DFT results

In the lab, IrSb3 (Im-3) shows a Debye temperature of 303 K (skutterudite).
Task: estimate the r2SCAN meta-GGA result for IrSb$_3$ [Im-3, cubic].
Answer: maximum phonon frequency 225 1/cm, ω$_{LO}$,max at Γ 212 1/cm, arithmetic mean of the phonon frequencies 148 1/cm, Θ$_D$ from the first moment of the phonon DOS 283 K, maximum phonon gap 0 1/cm and zero-point vibrational energy 27.5 meV per atom

Task: estimate the r²SCAN+rVV10 result for ordered In$_{0.2}$Al$_{0.8}$Sb [Imm2, orthorhombic] (temperature: 600 K).
Answer: 50% quantile of the κ$_L$-weighted phonon frequency distribution 33 1/cm and 90% quantile of the κ$_L$-weighted phonon frequency distribution 91 1/cm

Q: What does r2SCAN meta-GGA give for Ba3Al(BO3)3 [R-3] (at 600 K)?
A: The cutoff frequency for 50% of the phonon heat transport in 100 nm grains is 54 1/cm and the cutoff frequency for 90% of the phonon heat transport in 100 nm grains is 196 1/cm.

Task: estimate the r²SCAN+U result for AgCo$_2$F$_6$ [P-1, triclinic].
Answer: rms displacement of Ag along the a axis at 298 K 0.094 Å, rms vibrational amplitude of Ag in the b direction at 298 K 0.094 Å, rms thermal displacement of Ag atoms parallel to c at 298 K 0.090 Å, rms displacement of Co along the a axis at 298 K 0.116 Å, rms vibrational amplitude of Co in the b direction at 298 K 0.091 Å and rms thermal displacement of Co atoms parallel to c at 298 K 0.086 Å